With HSE06 hybrid DFT, we obtain for LuScAu2O6 (lutetium scandium gold oxide) [P2/m] (biaxially strained by +3% in the (100) plane) a calculated direct band gap of 1.759 eV, a strain energy per atom of 26.74 meV atom⁻¹ and an average in-plane stress (tensile positive) of 10.19 GPa.
Calculations on BaTa2Se6 [P-31m] with DFT (PBEsol) yield an effective mass of electrons of 0.52 m0.
With MACE-MPA-0 (machine-learned potential), we obtain for the Mn-Pt compound MnPt8 [I4/mmm] an incompressibility of 242 GPa.
Calculations on anti-CdI2-type Ti2O [P-3m1] (+1% uniaxial strain along [1-100]) with GFN1-xTB (tight binding) (remark: without LO-TO splitting) yield a highest optical phonon frequency at Γ of 343 cm^-1.
With r2SCAN meta-GGA, we obtain for CdHg2ZnS4 [P3m1] a volumetric mass density of 6.066 g/cm³, a mean nearest-neighbour distance of 2.471 Å, a lattice constant a of 4.073 Å, a c-axis length of 13.47 Å and an average nearest-neighbor distance at the 4-coordinate Cd site of 2.530 Å.
Calculations on LiTlS [P4/nmm] with rev-vdW-DF2 yield a lowest Γ-point phonon frequency excluding acoustic modes (imaginary reported as negative) of 30.52 cm^-1, an orientation-averaged phonon thermal conductivity at room temperature of 1.123 W m⁻¹ K⁻¹, a 300 K lattice thermal conductivity (LTC) transverse to the c axis of 1.496 W m⁻¹ K⁻¹, a lattice contribution to the c-axis thermal conductivity at room temperature of 0.377 W m⁻¹ K⁻¹ and a lattice thermal conductivity (κ_xx + κ_yy + κ_zz)/3 at room temperature with one isotope per element of 1.159 W m⁻¹ K⁻¹.
With HSE06 hybrid DFT, we obtain for rock-salt TaC [Fm-3m] (+3% uniaxial strain along [111]) an electronic DOS in a window of about ±0.2 eV centered on the Fermi energy of 0.262 states/eV per atom, an average band velocity magnitude at E_F of 11.39 10⁵ m/s and a longitudinal stress in uniaxial tension (+) or compression (−) of 15.23 GPa.
With HSEsol, we obtain for the Pr-Au-Sn compound PrAuSn [P6_3mc] (lattice parameters set to PrAuGe values) a calculated energy gap of 0.00 eV.
Calculations on KBeSb (potassium beryllium antimonide) [P-6m2] with PBEsol on HSE06 bands+SOC (remark: doubtful) yield an orientation-averaged electron mobility at room temperature of 89.88 cm²/(V s), an electron mobility perpendicular to the c axis at room temperature of 103.5 cm²/(V s), a 300 K electron mobility along the crystallographic c-axis of 62.59 cm²/(V s), an isotropically averaged hole mobility (T = 300 K) of 108.0 cm²/(V s), a μ_h,ab (300 K) of 157.4 cm²/(V s) and a 300 K hole mobility along the crystallographic c axis of 9.289 cm²/(V s).
With PBEsol+DMFT, we obtain for BiMoN3 [Cmcm] a largest persistent d-electron local moment in the paramagnet of 0.073 μB and a largest instantaneous d-shell magnetic moment of 1.663 μB.
With r2SCAN meta-GGA, we obtain for YInH6 (yttrium indium hydride) [R-3m] an electronic DOS in a window of about ±0.2 eV centered on the Fermi energy of 0.112 states/eV per atom.
Calculations on ordered MgS0.2Se0.8 [Immm] (P = 8 GPa) with DD-RSH-CAM yield a calculated direct band gap of 3.271 eV.
With WC, we obtain for Ti4GaSi (titanium gallium silicide) [I422] an average volume per atom of 15.7 Å3/atom.
With GAM, we obtain for HfZr2VN4 (hafnium zirconium vanadium nitride) [Pmmm] a formation energy from the elements of -0.83 eV atom⁻¹.
With HSE06 hybrid DFT, we obtain for CsCl-type PtAl an electronic DOS in a window of about ±0.2 eV centered on the Fermi energy of 0.274 states/eV per atom and an average band velocity magnitude at E_F of 11.33 10⁵ m/s.
Calculations on CuCrSe2 [R3m] (at 5 GPa) with r2SCAN meta-GGA yield a net magnetization of 0.75 μB/atom.
With PET-OMat-S (machine-learned potential), we obtain for the Mn-Fe-Pt compound MnFe2Pt3 [P2/m] (remark: not the ground state) an average volume per atom of 14.3 Å3/atom.
Calculations on MgZn5S4Te2 [P3m1] with DFT (PBEsol) yield an average volume per atom of 22.6 Å3/atom.
With DFT (PBEsol), we obtain for the Ir-Au-Zn compound Ir2AuZn3 [Cmmm] an average volume per atom of 13.9 Å3/atom.
With PET-OMat-S (machine-learned potential), we obtain for La6Sb2BiAs3 [C2] a transverse sound velocity v_t of the polycrystalline aggregate of 2.174 km s⁻¹ and a Debye temperature (elastic) of 225.2 K.
Calculations on LaAu2InO4 (lanthanum gold indium oxide) [P-3m1] with r²SCAN+D3(BJ)-ATM yield an average volume per atom of 17.1 Å3/atom.
Calculations on the La-Pt-Bi compound LaPtBi2 [P4/nmm] with r2SCAN meta-GGA yield an average volume per atom of 27.7 Å3/atom.
With PET-MAD-S 1.6 (machine-learned potential), we obtain for ordered Ca0.8Sr0.2O [I4/m] a lowest Γ-point phonon frequency excluding acoustic modes (imaginary reported as negative) of 164.7 cm^-1.
Calculations on Li10N3Br [P-6m2] (biaxially strained by +2% in the (0001) plane) with HSE06 hybrid DFT yield an average volume per atom of 13.3 Å3/atom.
With DFT-LDA, we obtain for WSn3S3Se5 [P3m1] an electronic DOS in a window of about ±0.4 eV centered on the Fermi energy of 0.242 states/eV per atom.
Calculations on Cr3W5 [Im-3m] with PET-OMat-S (machine-learned potential) yield a formation energy from the elements of 0.06 eV atom⁻¹.
Calculations on V2S3 (vanadium sulfide) [R-3c] (P = 6 GPa) with r2SCAN meta-GGA yield a lattice constant a of 5.588 Å, a c-axis length of 16.53 Å, a volumetric mass density of 4.415 g/cm³, a mean nearest-neighbour distance of 2.296 Å, a d_min(V–first shell) of 2.296 Å and a longest V bond length in the first coordination shell of 2.356 Å. Measurements on V2S3 (monoclinic) at ambient pressure find a density of 4.7 g/cm³.
With HISS, we obtain for Ag2CaSnSe4 (silver calcium tin selenide) [I-42m] an effective mass of electrons of 0.21 m0.
With MACE-MPA-0 (machine-learned potential), we obtain for ordered PbS0.8Se0.2 [R3m] (lattice parameters set to Hg5S4Se values) (remark: without LO-TO splitting) a highest optical phonon frequency at Γ of 314 cm^-1.
Calculations on FrYO2 (francium yttrium oxide) [P6_3/mmc] with HSE06 hybrid DFT yield an average volume per atom of 19.1 Å3/atom.
Calculations on CaPdH4 (calcium palladium hydride) [Immm] with AM05 yield an average volume per atom of 10.4 Å3/atom.
Calculations on ZrPtNi4 [F-43m] with DFT-LDA yield an electronic DOS in a window of about ±0.2 eV centered on the Fermi energy of 1.024 states/eV per atom.